First-principles data

## Bi3TiO7 (C2221)
DFT (r2SCAN) results
net spin moment (with spin-orbit coupling): 0.60 μB per formula unit

## hexagonal Pu3Ba5O12 (P-62m)
DFT (r2SCAN) results
net spin moment (with spin-orbit coupling): 9.53 μB per formula unit

## rhombohedral URb2Sb3O12 (R-3m)
DFT (r2SCAN) results
net spin moment (with spin-orbit coupling): 0.69 μB per formula unit

## orthorhombic Sn2ZnCa3 (Pnma)
DFT (r2SCAN) results
net spin moment (with spin-orbit coupling): 0.23 μB per formula unit